## single Al adatom on the W(110) surface
r2SCAN+rVV10 results
nearest-neighbour distance to W at the preferred adsorption site: 2.55 angstrom
z_ad − z_top(clean) at the lowest-energy site: 1.93 angstrom
q_Bader at the most stable adsorption site: 0.82 e
magnitude of the Hirshfeld atomic spin population N↑ − N↓ of the adatom at the minimum-energy site: 0.00 μ_B

## isolated Pt adatom on the clean (001) surface of tetragonal β-Mo2N-type W2N
rev-vdW-DF2 results
remark: the surface is metastable, as it has a lower form
nearest-neighbour distance to W at the preferred adsorption site: 2.70 angstrom
z_ad − z_top(clean) at the lowest-energy site: 1.50 angstrom
q_Bader at the most stable adsorption site: -0.77 e
magnitude of the Hirshfeld atomic spin population N↑ − N↓ of the adatom at the minimum-energy site: 0.00 μ_B